monoclinic ZrO2 (P21/c), Pt on Zr's site, net spin 0 μB at charge 0 and 1 μB at charge -1
functional: DD-r²SCAN
remark: one charge is never the lowest (negative U); the host also self-traps holes; such values missed their lab check
emission FWHM at 0 K for hole capture in charge state -1: 0.64 eV

a-In-Ga-O (cation ratio In:Ga = 1:2), In atom (neighbours O at 2.02, 2.10, 2.10 and 2.55 Å; H at 1.84 Å; nearest metal Ga at 2.99 Å; 1.84 Å from the defect) at an O vacancy holding one H (charge 0; as H on metal; the missing O was bonded to 2 In and 2 Ga; nearest metals Ga at 1.8 Å, In at 2.0 Å, In at 2.3 Å, Ga at 2.5 Å and Ga at 3.7 Å)
functional: HSE06 on r²SCAN geometries
remark: a learned potential made the glass; it may ionize in a larger cell; this form is never the stable one in HSE06
local s spin magnetization inside the PAW sphere: 0.009 electrons
p spin population ρp inside the atom's PAW sphere: 0.017 electrons
on-site d spin population (PAW sphere): 0.004 electrons